Calculated properties

DFT (r2SCAN) gives a Zn atom (bonded to 4 O at 1.88 to 2.04 Å) in amorphous In-Ga-Zn oxide (In:Ga:Zn = 1:1:2) (defect-free, quenched sample 3) (remark: such values missed their lab check; a learned potential made the glass) a ⁶⁷Zn quadrupole coupling constant (C_Q) of 22.7 MHz and an EFG asymmetry parameter η of 0.81.